Computed values

Compound	Space group	System	Functional	Remark	Result	measured
Cu<sub>4</sub>CdHgBr<sub>8</sub> (copper cadmium mercury bromide)	#38	-	PBEsol	-	transverse speed of sound in a polycrystal 1.175 km/s; elastic Debye temperature 131.9 K	-
CdGeK<sub>2</sub>Se<sub>4</sub>	#82	-	evGW0@r2SCAN	-	calculated band gap 3.26 eV	-
Sr-Ca-Au-Pb compound SrCaAu<sub>2</sub>Pb<sub>2</sub>	#164	-	PET-OMat-S (machine-learned potential)	-	bulk modulus 39 GPa	-
AsB<sub>4</sub>NP<sub>2</sub>	#156	at 7.5 GPa	PBEsol	-	volume 10.3 Å³ per atom	-
Ba<sub>3</sub>SrAu<sub>2</sub>O (barium strontium gold oxide)	#67	-	MACE-MPA-0 (machine-learned potential)	-	volume 33.2 Å³ per atom	-
V-Zn-Co compound V<sub>4</sub>Zn<sub>4</sub>Co	#139	-	vdW-DF-cx	doubtful: it includes the strain energy of another functional's geometry	formation energy -0.02 eV per atom	-
Ca2LaPO6	P21/c	-	MACE-MPA-0 (machine-learned potential)	-	formation energy -2.85 eV per atom	-
AsAu<sub>2</sub>Ba<sub>2</sub>BiPt<sub>2</sub>Sb<sub>2</sub>	#6	-	r2SCAN	-	density of states within about 0.2 eV of the Fermi level 0.329 states/eV per atom	-
C<sub>2</sub>SiTi<sub>3</sub> MAX phase	-	at 6 GPa	r2SCAN	-	lattice constant a 3.037 Å; lattice constant c 17.52 Å; density 4.645 g/cm³; mean distance to the nearest neighbour 2.186 Å; shortest distance from Si to its first shell of neighbours 2.662 Å; longest distance from Si to its first shell of neighbours 2.662 Å	C2SiTi3 (P63/mmc) at ambient pressure: density = 4.52 g/cm³ (theoretical density from lattice parameters); C2SiTi3 (C2SiTi3 type, P63/mmc) at ambient pressure: a = 3.068, c = 17.67 Å
Ta-Pt-Pb compound TaPt<sub>6</sub>Pb	#123	-	PBEsol	-	bulk modulus 223 GPa	-
YCuSi (yttrium copper silicide)	#194	-	PBEsol	-	elastic constant C33 113.5 GPa; elastic constant C44 68.47 GPa; Poisson's ratio (Hill average) 0.245; longitudinal speed of sound in a polycrystal 5.833 km/s; transverse speed of sound in a polycrystal 3.390 km/s; elastic Debye temperature 427.2 K	-
PbCO3	Pmmn	-	LMBJ	-	calculated band gap 5.13 eV	PbCO3 (Pnma): band gap = 4.4 eV